First-principles data

A (110) slab of Mo2Co2Ni (space group I4/mmm, No. 139) (film 3.7 angstroms in thickness) was studied in DFT-LDA (remark: doubtful: it includes the strain energy of another functional's geometry), where its surface energy σ equals 3.19 J/m2.

A (10-10) slab of wurtzite MgTe (film 7.9 angstroms in thickness) was studied in PBE+D3(BJ), where its surface energy σ equals 0.46 J/m2.

Within MACE-MPA-0 (machine-learned potential), a (11-20) slab of Y2ScAlO6 (space group R-3, No. 148) (film 5.5 angstroms in thickness) is found to have a surface energy σ of 0.92 J/m2.

In the lab, Au (Fm-3m) shows a mean surface energy of 1.39 J/m² (polycrystal). Within GGA-PBE, the (0001) surface of hcp Au (space group P63/mmc) (9.6 Å film) (remark: doubtful: the k-mesh, or the interpolation on it, may be too coarse) is found to have a surface energy σ of 0.71 J/m2.